Q: What does DFT-r2SCAN give for a neutral selenium monovacancy in orthorhombic Pb3SSe2 [Immm] (30-atom host supercell, chemical potentials taken from the elemental phases) (remark: doubtful: it includes the strain energy of another functional's geometry)?
A: The formation energy is 2.71 eV.

Task: estimate the AM05 result for a neutral interstitial hydrogen atom in tetragonal Ga4Ti2Y [I4/mmm] (28-atom host supercell, chemical potentials taken from the elemental phases) (remark: doubtful: it includes the strain energy of another functional's geometry).
Answer: formation energy -0.29 eV